[rev-vdW-DF2] surface reaction cyclo[C(CHCH₂)CHCHCHCH](ads) → cyclo[C(CHCH)CHCHCHCH](ads) + H(ads) on Ru(0001) (remark: this method missed its lab check): energy barrier for the surface reaction from the adsorbed initial state = 0.42 eV
[RPBE//rev-vdW-DF2] CH₃CCHCC* → CH₃CCH* + C2* on Mo(321) (remark: the barrier may be far too high, as the path may not begin at the reactant's lowest pose): energy barrier for the surface reaction from the adsorbed initial state = 0.93 eV
[RPBE//rev-vdW-DF2] reaction Rh(cyclo[CH2CH2CHCHCH2CHCHCH])(acac)* → Rh(acac)* + cyclo[CH2CH2CHCHCH2CHCHCH]* on Rh(111), acac: acetylacetonate (remark: the path may rise further; only an estimate, as no saddle converged): energy barrier for the surface reaction from the adsorbed initial state = 1.42 eV
[r2SCAN+rVV10//rev-vdW-DF2] reaction Ir(hfac)* → Ir(CF3C(O)CC(CF3)O)* + H* on Ir(111), hfac: hexafluoroacetylacetonate (remark: the same calculation in rev-vdW-DF2 missed its lab check): energy barrier for the surface reaction from the adsorbed initial state = 1.02 eV
[rev-vdW-DF2] the reaction Ti(N(CH3)2)2Cl* → Ti(N(CH3)2)Cl* + N(CH3)2* on Si-terminated C54-TiSi2(111) (remark: this method missed its lab check): energy barrier for the surface reaction from the adsorbed initial state = 0.06 eV